Calculated properties

We ran HSE06 on a Ge monovacancy in the vicinity of the Si₀.₅Ge₀.₅(001)/SiO₂ interface with Si₀.₅Ge₀.₅ epitaxially strained to Si (4.9 Å into the Si0.5Ge0.5 from interface 1, at a site bonded to 2 Ge + 2 Si) (remark: one site in one model; this method missed its lab check) and found that its defect effective U parameter centered on charge state 0 is 0.46 eV.
We ran HSE06 at r2SCAN's lattice on the complex formed by the Si vacancy and a P-for-Ge substitution in zinc-blende GeSi (an ordered alloy, charge +1, C3v symmetry) and found that its P–Si separation averaged over 3 neighbours of the defect's phosphorus atom (64-site supercell, single-k-point sampling) is 2.305 Å.
We ran r2SCAN on an O atom (bonded to 3 In and 1 Zn; 3.92 Å from the defect) at interstitial H (charge -1; as H on metal; nearest metals Zn at 1.7 Å, In at 1.9 Å, Zn at 2.5 Å, Ga at 2.9 Å and In at 3.2 Å) in amorphous 5:1:3 indium-gallium-zinc oxide (remark: not checked against measurements; a learned potential made the glass; usually not the lowest form at this charge; without the cell's charged background, about 0.2 eV higher per unit of positive charge; with the core hole its sign may differ) and found that its initial-state O 1s core-level binding energy shift relative to the O average in the defect-free film is 0.23 eV and its O 1s BE shift (initial state only, same atom, defective minus pristine) is 0.04 eV.
We ran PBEsol on HSE06 geometries on a Ni-for-Y substitution in cubic O₃Y₂ (charge -1, spin 1, on the Y site with 6 O at a mean 2.28 Å, about S6 symmetry) and found that its N↑ − N↓ summed over all Ni atoms is 1.58 electrons, its N↑ − N↓ summed over all O atoms is 0.40 electrons and its N↑ − N↓ summed over all Y atoms is 0.03 electrons.
We ran r2SCAN+rVV10 on the reaction Hf(THF)* + 4 F* → Hf vacancy + HfF4(THF)(g) at a top Hf atom (originally bonded to 6 F; already out on the surface, 6.3 Å from its lattice site) on surface-fluorinated monoclinic HfO₂(-111) (F coverage: 18.3 atoms/nm²) (in a rebuilt form of the surface, 1.31 nm² cell) (remark: not checked against measurements; a state may be metastable; the surface has many rebuilt forms, and lower ones may exist; the surface is metastable, as it has a lower form) and found that its desorption energy of the etching product is 3.24 eV.
When the reaction Si-O + H2 → Si-H + H-O of one molecule with one Si-O bond in amorphous SiO2 of ordinary density, built by bond switching (at one 1.62 Å bond picked for a low transition state, with the attacked Si bonded to 4 O, and the leaving O to 2 Si at an angle of 122° to the bond) is calculated with rev-vdW-DF2 on r2SCAN+rVV10 geometries (remark: the same calculation in r2SCAN+rVV10 missed its lab check on reaction energies; the glass is a bond-switching model; the attacked bond doesn't fully break), the energy of the product minus that of the free molecule plus the empty glass is 0.93 eV.
When the etch reaction SrF2(s) + HNMe2(g) → SrF(NMe2)(g) + HF(g) of SrF₂ bulk (Fm-3m) is calculated with ωB97M-V//r2SCAN+rVV10 (remark: only r2SCAN+rVV10 has a lab check's verdict), the overall reaction energy per atom removed is 6.34 eV.
When the reaction Ni(CH₂CHCH₂)₂* → Ni(CH₂CHCH₂)* + CH₂CHCH₂* on Ni/Si-terminated NiSi(111) precovered with 5.2 Cl per nm² (1.16 nm² cell) is calculated with RPBE//rev-vdW-DF2 (remark: the layer rearranges into a higher form than its reference, and a lower one may exist; the search may have missed a lower arrangement of the layer), the transition-state energy relative to the gas-phase reactant is 0.62 eV.
We ran ωB97M-V/SMD//B3LYP-D4 on Ge–O bond cleavage in Ge(SiH₃)₃-OH (a cluster model of SiGe) by HF in aqueous solution (3 further explicit waters, etchant at 1 mol/L, direct path with no adduct) (remark: this method missed its lab check) and found that its electronic energy change on forming the reactant complex from the isolated reactants is -34.6 kJ mol⁻¹, its ΔEel of the TS relative to the separated reactants, concerted Ge-F formation, Ge-O breaking and 4 H transfers is 19.3 kJ mol⁻¹ and its electronic energy ΔE of the product complex referenced to the free reactants is -52.9 kJ mol⁻¹.
When a regular Al-Sn bond near the interface of amorphous Al2O3 on SnO(001) (0.7 Å into the SnO from interface 1, total charge 0, reaction: Al-Sn + NH3 → Al-NH2 + H-Sn) is calculated with r2SCAN+rVV10 + transition-state theory with a kT/h prefactor (remark: one path at one site in one model; may include a change elsewhere in the stack; not checked against measurements), the log10 of the forward rate constant (s⁻¹) from the ZPE-corrected barrier at 125 °C is -20.4, the log10 of the forward rate constant (s⁻¹) from the ZPE-corrected barrier at 400 °C is -6.6, the log10 k_−1 (k_−1 in s⁻¹, reverse step, ZPE-corrected) at 125 °C is -7.1 and the log10 k_−1 (k_−1 in s⁻¹, reverse step, ZPE-corrected) at 400 °C is 1.3.
We ran LAK on r2SCAN geometries on an O atom (bonded to 1 In and 2 Zn; 3.71 Å from the defect) at an O vacancy (charge 0; the missing O was bonded to 3 In and 1 Zn; nearest metals In at 1.9 Å, In at 2.2 Å, Zn at 2.5 Å, In at 2.6 Å and Ga at 3.2 Å) in amorphous 4:1:1 indium-gallium-zinc oxide (remark: such values missed their lab check; a learned potential made the glass) and found that its oxygen-17 quadrupolar coupling C_Q is 4.31 MHz.
When a recoiling P atom in InP (F-43m) (bonded to 4 In, 144-atom cell at 0 K, kicked along [-0.08 -1 -0.75], 33° from pointing at a bonded neighbour, on a line that passes 0.7 Å from the P atom 4.1 Å ahead, one trajectory after a recoil of 15.7 eV) is calculated with RPBE on r2SCAN geometries (remark: not checked against measurements), the excess energy of the relaxed damaged cell over the undamaged cell is 3.44 eV.
We ran optB88-vdW on rev-vdW-DF2 geometries on an ordered monolayer of the carboxylic acid C11H5F17O2 (R-COOH → RCOO* + H*, R = 1H,1H,2H,2H-perfluorodecyl, H* on a surface anion) on bare tetragonal SrTiO3(001), SrO-ended (2.2 molecules per nm², 2 per cell) (remark: this kind of calculation missed its lab check; such changes were mostly too negative) and found that its ΔWF upon coating (vacuum-level offset, band bending not included) is 1.61 eV.
We ran HSE06 on a Tc-for-Ga substitution in monoclinic Ga₂O₃ (charge +3, spin 1/2, on the Ga site with 4 O at a mean 1.84 Å, about Cs symmetry, nucleus: Ga with 6 O at 1.87 to 2.18 Å, 3.35 Å from the atom with the most spin) and found that its ⁶⁹Ga nuclear quadrupole coupling eQV_zz/h is 8.51 MHz, its EFG asymmetry parameter η is 0.87, its atomic spin population (Voronoi partitioning) is 0.002 electrons, its site-projected net spin of s character (PAW sphere) is 0.001 electrons, its p-orbital spin population in the atom's PAW sphere is 0.001 electrons and its Nd↑ − Nd↓ in the atom's PAW sphere is 0.001 electrons.
When neutral hydrolysis of the Ge–N bond of GeF₃-NH₂ (a model cluster for the oxidized germanium nitride surface) in water (3 further explicit waters, in pure water, associative path) is calculated with PBE0-D3(BJ)/SMD//B3LYP-D4 (remark: this method missed its lab check; the change with temperature is unreliable), the lg(k/s⁻¹) per bond from Eyring theory in pure H2O at 80 °C is 1.6 and the lg(k/s⁻¹) per bond from Eyring theory in pure H2O at 160 °C is 3.6.
When a surface Si atom (bonded to 3 N and H; 0.4 Å below the adsorbate-free surface's top heavy atom) beside intact adsorbed Sn(NMe2)4 on bare β-Si3N4(0001) (coverage 0.67 per nm²) is calculated with r2SCAN ΔSCF on r2SCAN+rVV10 geometries (remark: its lab check passed, but had no case like this; the surface is metastable, as it has a lower form), the binding energy Eb of the silicon 2p3/2 level with respect to the vacuum level of the surface without adsorbates (calibrated to one measured line) is 106.64 eV, the ΔEB(Si 2p3/2) relative to the substrate line is -0.17 eV, the ΔBE_initial(Si 2p3/2) vs. substrate peak is 0.17 eV and the Si 2p3/2 XPS shift due to final-state effects, measured from the substrate's own peak is -0.34 eV.